First-principles data

## Ni5Pd2Fe2 (C2/m, no. 12), -1.5% (010) biaxial strain
PBEsol results
density of states within about 0.2 eV of the Fermi level: 0.810 states/eV per atom
spin polarisation near the Fermi level: -60.69 %
largest spin moment on one atom: 2.866 μB
energy relative to the unstrained cell: 3.858 meV/atom
mean in-plane stress, positive in tension: -3.701 GPa

## GaInSe2Te (Cm, no. 8)
HSE06+D3(BJ) results
theoretical band gap: 0.00 eV